| compound | space group | functional | strong optical absorption onset E_onset at 10 μm⁻¹ [eV] | reflectance R at λ = 589 nm [%] | index of refraction n for 589 nm light | extinction coefficient k at 589 nm | index of refraction n for 193 nm light | extinction coefficient k at 193 nm |
|---|---|---|---|---|---|---|---|---|
| CsInF₂Cl₂ | P4/mmm, #123 | mBJ | 7.114 | 4.276 | 1.521 | 0.000 | 1.759 | 0.068 |
| KO (potassium oxide) | P4₂/mnm, #136 | HSE06 hybrid DFT | 6.788 | 4.113 | 1.509 | 0.000 | 1.620 | 0.068 |